Calculated properties

Calculations on Ge on In's site at the In core of the perfect 60° dislocation in InP (F-43m) (Burgers vector 1/2⟨110⟩, line along ⟨110⟩, glide plane (111), core structure: glide set, with a 5/7 ring and a single period, one defect per 16.7 Å of line) with r²SCAN (remark: not checked against measurements; includes the potential of a charged line, which depends on the cell) yield a transition level above the bulk valence band (+1/-1, at the core) of 0.58 eV.

Calculations on S on As's site at the As core of the 90° Shockley partial in AlAs (F-43m) (Burgers vector 1/6⟨112⟩, line along ⟨110⟩, glide plane (111), core structure: glide set, with the double-period reconstruction, one defect per 16.1 Å of line) with r²SCAN (remark: not checked against measurements; includes the potential of a charged line, which depends on the cell) yield a transition level above the bulk valence band (-1/-3, at the core) of 0.90 eV.

With HSE06 on r²SCAN geometries, we obtain for Mn on Ga's site at the Ga core of the Lomer edge dislocation in GaAs (F-43m) (Burgers vector 1/2⟨110⟩, line along ⟨110⟩, glide plane (001), core structure: 5/7 ring, one defect per 16.0 Å of line) (remark: not checked against measurements; includes the potential of a charged line, which depends on the cell; the crystal between the cell's cores is strongly sheared) a transition level above the bulk valence band (0/-1, at the core) of 0.37 eV.

With r²SCAN, we obtain for Si on C's site at the Si core of the 90° Shockley partial in SiC (F-43m) (Burgers vector 1/6⟨112⟩, line along ⟨110⟩, glide plane (111), core structure: glide set, with the double-period reconstruction, one defect per 12.3 Å of line) (remark: not checked against measurements) a transition level above the bulk valence band (+2/0, at the core) of 0.74 eV and a transition level above the bulk valence band (+1/0, in the bulk) of 0.12 eV.